Computed values

* H2O adsorbed on Mo(110) precovered with 1.7 C6H6 per nm², 1.75 nm² cell: rev-vdW-DF2 (remark: this method missed its lab check on clean surfaces; the clean surface's cell may differ in width) adsorption energy relative to that on the clean surface (positive = destabilized) 0.05 eV
* beta-Si3N4 in P63/m, C on N's site next to a vacancy of N, on the N site with 3 Si neighbours at a mean 1.73 Å and the N site with 3 Si neighbours at a mean 1.74 Å, net spin 0 μB at charge +2 and 1 μB at charge +1, in a metastable form at charge +1: HSE06 hybrid DFT (remark: one charge is never the lowest (negative U); such barriers missed their lab check, and real ones can be far lower) electron capture barrier from Marcus theory (initial charge state +2) 0.78 eV, height of the crossing point above the initial-state minimum in the configuration coordinate diagram, hole capture at q = +1 0.01 eV, Marcus activation energy for hole capture by the defect in charge state +1 0.02 eV
* aqueous-phase water attack that cleaves the Si-C bond of a low-k carbon-doped oxide model (the Si(OH)3-CH3 cluster), no additional explicit H2O molecules, 1 mol/L etchant, direct route without an adduct: LC-ωPBE-D3(BJ)/SMD//B3LYP-D4 (remark: this method missed its lab check; the change with temperature is unreliable) decadic logarithm of the Eyring–Polanyi rate per bond in s⁻¹ at 80 °C in neat water -19.2, decadic logarithm of the Eyring–Polanyi rate per bond in s⁻¹ at 160 °C in neat water -14.2
* O adsorbed on clean GaAs(110), coverage 17.7 nm⁻², surface area of 1.35 nm² per cell: r2SCAN+rVV10 (remark: a rebuilt layer, which a real surface needn't reach) no. of broken back bonds (whole cell) 32
* amorphous oxide of In and Ga in the atomic ratio 2:1, Ga atom (bonded to 5 O at 1.89 to 2.07 Å), defect-free, melt-quenched sample 8: HSE06 on r2SCAN geometries (remark: such values missed their lab check; a learned potential made the glass) ⁷¹Ga quadrupolar coupling constant C_Q -10.8 MHz
* clean Ge(111)-(2×2) adatom reconstruction, reaction Ga(CH3)3(g) → Ga(CH3)2* + CH3* (dissociative adsorption; Ga(CH3)2 goes to the Ge rest atom and CH3 to the Ge adatom) at an adatom and the nearest rest atom (bare Ge and bare Ge), A = 1.66 nm² per surface cell: transition-state theory on r2SCAN+rVV10 (remark: this method missed its lab check on barriers) log10 k (s⁻¹) for barrier crossing from the adsorbed state, 300 °C 9.7, log10 k (s⁻¹) for barrier crossing from the adsorbed state, 400 °C 10.2, log10 k (s⁻¹) for barrier crossing from the adsorbed state, 500 °C 10.5
* W in Pm-3n, No. 223, A15 structure, uniaxial tension along [110], all other stress components relaxed: r2SCAN meta-GGA interatomic distance for the most elongated W–W neighbor pair under 12.5% tensile strain 3.133 Å, interatomic distance for the most elongated W–W neighbor pair under 15% tensile strain 3.187 Å
* amorphous Ga-Zn oxide (Ga:Zn = 1:1), Zn atom (with a share of the trapped electrons; neighbours O at 1.97, 1.99 and 2.05 Å; nearest metal Ga at 2.34 Å; 2.59 Å from the defect) at interstitial H (charge -1; as a hydroxyl; nearest metals Zn at 2.5 Å, Zn at 2.6 Å, Zn at 3.0 Å, Ga at 3.0 Å and Zn at 3.2 Å): HSE06 ΔSCF on r2SCAN geometries (remark: not checked against measurements; a learned potential made the glass; metals trap two of the electrons; without the cell's charged background, about 0.2 eV higher per unit of positive charge) Zn 2p core-level shift (CLS) from the mean Zn binding energy in the pristine film -0.14 eV
* amorphous oxide of In and Ga in the atomic ratio 3:1, O atom (neighbours In at 2.05 Å (which has 4 O), In at 2.14 Å (6 O), In at 2.22 Å (6 O), In at 2.51 Å (6 O)), pristine structure from quench run 7, 1 eV line broadening, absolute energy scale set by the measured peak of ZnO: LAK with a full core hole on r2SCAN geometries (remark: not checked against measurements; a learned potential made the glass) O K-edge absorption cross section at the 1st of 3 peaks 1.00 Mb, X-ray absorption cross-section σ at the 2nd of 3 O K-edge peaks 0.82 Mb, σ_abs at the 3rd of 3 O K-edge peaks 0.48 Mb
* single Co adatom on the Cu_0.75Ge_0.25 top layer of Cu(111): transition-state theory on PBEsol with r2SCAN+rVV10's prefactor (remark: not checked against measurements; the added element's arrangement is assumed; the prefactor is assumed, and may be tenfold off) rate constant k_ex(25 °C) per path for exchange with a surface atom 17000 s⁻¹, rate constant k_ex(100 °C) per path for exchange with a surface atom 730000 s⁻¹, rate constant k_ex(250 °C) per path for exchange with a surface atom 5.2e+07 s⁻¹, rate constant k_ex(400 °C) per path for exchange with a surface atom 5.6e+08 s⁻¹
* Si–O bond cleavage in the silicon oxynitride cluster model Si(OH)3-OSi(NH2)3 by HF together with H3O⁺ in aqueous solution, associative mechanism, not the lowest pathway located, 3 additional explicit waters, preformed etchant complex at 1 mol/L: ωB97M-V/C-PCM//B3LYP-D4 (remark: this method missed its lab check) activation free energy at 25 °C (largest rise from the reactants or any earlier minimum) 33.2 kJ mol⁻¹
* non-crystalline In–Ga–Zn oxide with [In]:[Ga]:[Zn] = 1:2:1, O atom (bonded to 1 In, 1 Ga and 2 Zn; 3.78 Å from the defect) at an O vacancy with one H 3.3 Å away (charge -1; as H on metal; the missing O was bonded to 2 Ga and 1 Zn; the metals nearest to the vacant site are In at 1.5 Å, Ga at 1.8 Å, Zn at 2.1 Å, In at 3.2 Å and Ga at 3.3 Å): r2SCAN meta-GGA (remark: such values missed their lab check; a learned potential made the glass; metals trap two of the electrons, and in HSE06 such forms are almost never as stable as charge +1; the sign means little, as η is near 1) ¹⁷O quadrupole coupling constant (C_Q) -2.36 MHz, EFG asymmetry parameter η 0.95
* reaction TiCpCl3* → Ti(cyclo[CCHCHCHCH])Cl3* + H* on Al-terminated γ-TiAl(110) precovered with 17.5 Al per nm², in-plane cell area 1.37 nm²: harmonic transition-state theory on RPBE//rev-vdW-DF2 (remark: the barrier may be too low, as DFT didn't follow the whole path; the saddle is mainly another motion than the bond's breaking; may be too fast, as any rise to the separated fragments isn't counted) common logarithm of the reaction probability per molecule striking the surface from the gas at 300 °C -16.4
* wurtzite ZnO, Ag_Zn–Al_Zn center, charge +1, spin 1/2, about C1 symmetry, nucleus: Ag with 4 O at 2.10 to 2.40 Å, part of the defect and with the most spin: DD-PBE0 on HSE06 geometries net unpaired spin inside the atomic Voronoi polyhedron 0.418 electrons
* free-standing (-111) slab of monoclinic (P21/c) Hf0.5Zr0.5O2 with 6 cation layers, Hf and Zr in alternate planes, bare, doped with 1 La for Hf and 1 F for O per 44 Å² cell, dopants in the middle layers: one-shot HSE06 on r2SCAN+rVV10 orbitals and geometries (remark: not checked against measurements) energy of solution of La from hexagonal La2O3 and HF, releasing monoclinic HfO2 and H2O 0.228 eV per La
* F-decorated As vacancy near the Al2O3 interface on the Ga-terminated GaAs(001) surface, 1.7 Å inside GaAs from interface 1, the cation-terminated top GaAs (001) surface capped by Al2O3: r2SCAN meta-GGA (remark: one site in one model; the defect moves or rebonds away from this site; includes a wider rearrangement of the stack; not checked against measurements) dissociation energy for release of a free F atom, defect charge q = +2 in both initial and final states 5.00 eV
* monoclinic HfO2, La_Hf–Zr_Hf center, overall spin moment 3 μB when the defect charge is +2, 2 μB when it is +1: DD-r2SCAN (remark: such values missed their lab check) 1D effective phonon energy ħΩ, charge +2, +2/+1 CCD 26 meV, lattice relaxation energy in charge state +1, starting from the relaxed structure of charge state +2 1.38 eV, S_HR in charge state +1, from the geometry of charge state +2 42, 1D effective phonon energy ħΩ, charge +1, +2/+1 CCD 28 meV, PL FWHM (0 K, electron capture, initial charge +2) 0.54 eV
* reaction Ni(acac)2(g) + 8 H2O2(g) → Ni(s) + 10 CO2(g) + 15 H2(g), acac: acetylacetonate: rev-vdW-DF2 (remark: this method missed its lab check, putting depositions too far uphill) E_elec(products) − E_elec(reactants) -18.84 eV, ΔG at 200 °C with each gas at 1 bar -30.92 eV, ΔG at 300 °C with each gas at 1 bar -32.82 eV, ΔG at 400 °C with each gas at 1 bar -34.75 eV
* additional nickel atom in the amorphous In2O3 matrix, in charge state +2, E_F = (E_VBM + E_CBM)/2, averaged over the most favourable site per cell: r2SCAN+rVV10 on r2SCAN geometries (remark: not checked against measurements; a learned potential made the glass; charge or spin leaves the guest in some cells; an electronic state is unsure) solution energy relative to bulk Ni -2.01 eV, E_sol (ref. free Ni atom) -6.86 eV
* A-type La2O3, Co_La, overall spin moment 5 μB when the defect charge is +3, 6 μB when it is +2: DD-r2SCAN (remark: the same atoms are lower as another defect; may be a broken-symmetry spin state; the spin is unsure; the host also self-traps holes; such barriers missed their lab check, and real ones can be far lower) height of the crossing point above the initial-state minimum in the configuration coordinate diagram, hole capture at q = +2 0.00 eV, Marcus activation energy for hole capture by the defect in charge state +2 0.00 eV
* non-crystalline In–Ga–Zn oxide with [In]:[Ga]:[Zn] = 5:1:6, O atom (bonded to 1 In and 3 Zn; 3.26 Å from the defect) at interstitial H (charge -1; as H on metal; nearest metals Zn at 1.6 Å, In at 2.6 Å, Zn at 2.7 Å, Ga at 3.1 Å and Zn at 3.1 Å): LAK on r2SCAN geometries (remark: such values missed their lab check; a learned potential made the glass; usually not the lowest form at this charge; includes a lasting rearrangement of the glass) ¹⁷O quadrupole coupling constant (C_Q) 2.63 MHz
* gas-phase dissociative electron attachment e⁻ + Sc(SMe)3 → Sc(SMe)2⁻ (rearranged) + SMe: r2SCAN-D4//ωB97X-D3(BJ) (remark: not checked against measurements) thermochemical threshold at 0 K 2.83 eV
* amorphous oxide of Ga and Zn in the atomic ratio 5:1, Ga atom (bonded to 4 O; 2.12 Å from the defect) at an O vacancy (charge +2; the missing O was bonded to 3 Ga; nearest metals Ga at 2.1 Å, Ga at 2.6 Å, Ga at 2.7 Å, Ga at 2.9 Å and Ga at 3.8 Å): HSE06 on r2SCAN geometries (remark: such values missed their lab check; a learned potential made the glass; includes a lasting rearrangement of the glass; the sign means little, as η is near 1) ⁷¹Ga quadrupolar coupling constant C_Q 52.0 MHz
* rutile GeO2 in P4_2/mnm, No. 136, Cd_Ge, overall spin moment 2 μB when the defect charge is 0, 1 μB when it is -1: r2SCAN meta-GGA (remark: such values missed their lab check) 1D effective phonon energy ħΩ, charge 0, 0/-1 CCD 58 meV, lattice relaxation energy in charge state -1, starting from the relaxed structure of charge state 0 0.64 eV, S_HR in charge state -1, from the geometry of charge state 0 8.5, 1D effective phonon energy ħΩ, charge -1, 0/-1 CCD 63 meV, PL FWHM (0 K, electron capture, initial charge 0) 0.53 eV
* non-crystalline In–Ga–Zn oxide with [In]:[Ga]:[Zn] = 1:3:6, O atom (bonded to 4 Zn; 3.22 Å from the defect) at an O vacancy (charge +2; the missing O was bonded to 1 Ga and 2 Zn; nearest metals Zn at 2.3 Å, Zn at 2.4 Å, Zn at 2.9 Å, Ga at 3.0 Å and Ga at 3.1 Å): r2SCAN meta-GGA (remark: such values missed their lab check; a learned potential made the glass; includes a lasting rearrangement of the glass) ¹⁷O quadrupole coupling constant (C_Q) 2.47 MHz, EFG asymmetry parameter η 0.81
* Ru(PF3)_ads → Ru_ads + PF3_ads step on the Al/Ru-terminated RuAl(110) surface: harmonic transition-state theory on rev-vdW-DF2 (remark: this method missed its lab check on barriers) lg(k_fwd/s⁻¹) at 200 °C 9.1, lg(k_fwd/s⁻¹) at 300 °C 9.6, lg(k_fwd/s⁻¹) at 400 °C 10.0, log₁₀(k_−1/s⁻¹), reverse step, per site with θ = 1 for each reacting adsorbate, T = 300 °C 4.7
* reaction (EtCp)* → cyclo[C(CHCH3)CHCHCHCH]* + H* on Al-terminated NiAl(100): harmonic transition-state theory on optB88-vdW//rev-vdW-DF2 (remark: the same calculation in rev-vdW-DF2 missed its lab check on barriers) lg(k_fwd/s⁻¹) at 200 °C 6.4, lg(k_fwd/s⁻¹) at 300 °C 7.5, lg(k_fwd/s⁻¹) at 400 °C 8.4, log₁₀(k_−1/s⁻¹), reverse step, per site with θ = 1 for each reacting adsorbate, T = 300 °C 4.0
* diffusion of the Co self-interstitial along the coincidence interface of B20 CoSi(001) with Ti(0001), matched at 6:15 surface cells, rotated by 0°, Ti strained by 3.4% and -0.5%: DFT (PBEsol) (remark: the same calculation in r2SCAN missed its lab check; an idealized interface; not relaxed in its magnetic state; the interface was relaxed in a higher electronic state) migration energy barrier in the [100] direction 1.57 eV, migration energy barrier in the [010] direction 1.70 eV, lowest activation energy for migration along the boundary minus that in the bulk 0.28 eV, migration barrier in the easiest direction minus the bulk's, plus the segregation energy -4.80 eV
* MgAl2O4 spinel, vanadium at the Al position: HSE06 hybrid DFT (remark: this method missed its lab check on levels) PL FWHM (300 K, electron capture, initial charge +1) 0.81 eV
* outward S diffusion step at the TiSi(210) surface terminated by Si and Ti, axes b < c < a, 1.0 S atoms/nm², from its most stable site up to 2.15 Å deep to that on the surface: BEEF-vdW on rescaled rev-vdW-DF2 geometries (remark: not checked against measurements; metastable, as a structure with a displaced host atom lies over 1 eV lower; the saddle leads to a state with a displaced host atom) zero-point-exclusive overall barrier height 0.20 eV
* Hf0.5Zr0.5O2:Ag (Pca2₁, 6.25% cation-site substitution, 4.69% of O sites vacant for charge balance), unstressed, one Hf15Zr15Ag2O61 SQS, uniform polarization inversion, polar → tetragonal → reversed polar: r2SCAN+rVV10 (remark: the tetragonal structure is distorted) average anion displacement relative to the cations 0.383 Å, path-averaged effective charge of an anion -2.03 e
* ScF3(100) slab at its fivefold-coordinated site, reaction Sc(acnac)* + 2 F* → Sc vacancy + ScF2(acnac)(g) (acnac = 4-iminopent-2-en-2-olate) at a top Sc atom (originally bonded to 5 F), surface area of 1.62 nm² per cell: ωB97M-V//r2SCAN+rVV10 (remark: not checked against measurements; includes a rearrangement of the surface; the vacancy's form may be peculiar to r2SCAN+rVV10) energy required for desorption of the etch product 5.40 eV